DFT results

Compound & Symmetry & System & Method & Remark & Result \\
\hline
β-Al$_{2}$Ca$_{3}$N$_{4}$ & - & (100) slab & r²SCAN & - & ionization potential 2.1 eV \\
CaSeO3 & P21/c & - & r²SCAN & - & energy of formation -2.0 eV per atom \\
V$_{2}$Sb$_{24}$O$_{41}$ & P222 & (101) slab & r²SCAN & perhaps lowered by a distortion & surface energy 0.3 J/m² \\
La$_{2}$Te & Pnma & - & r²SCAN & - & theoretical band gap 0.0 eV \\